Within r2SCAN, Ga4C (#166) is found to have a calculated energy gap of 0.00 eV.